Calculated properties

crystal	space group	case	theory	result
orthorhombic Co3Ni7	Amm2	uniaxially strained by +2% along [100], zero transverse strain	rMS-RPBEl	density of states N(E) averaged over approximately E_F ± 0.2 eV 0.896 states/eV per atom; DOS spin polarization near E_F -66.46 %; largest on-site spin moment 1.890 μB
Ba2YZrO6	C2/m	+1.5% biaxial strain in the (010) plane	PBEsol	density of states N(E) averaged over approximately E_F ± 0.2 eV 1.030 states/eV per atom; energy difference ΔE with respect to the unstrained lattice 4.527 meV atom⁻¹; average in-plane stress (tensile positive) 3.296 GPa
Pd3Se	Cmcm	-	r²SCAN	density of states N(E) averaged over approximately E_F ± 0.2 eV 0.348 states/eV per atom
rhombohedral Sc2InS	R3m	-	HSE06	density of states N(E) averaged over approximately E_F ± 0.2 eV 0.386 states/eV per atom; mean Fermi velocity ⟨v_F⟩ 4.949 10⁵ m/s